Simulation summary

With ωB97X-D3(BJ), we obtain for gaseous Te(tBu)2⁻ (doublet, in loosely held pieces, anion of: bis(tert-butyl)tellurium) a shortest Te-C distance of 2.183 Å.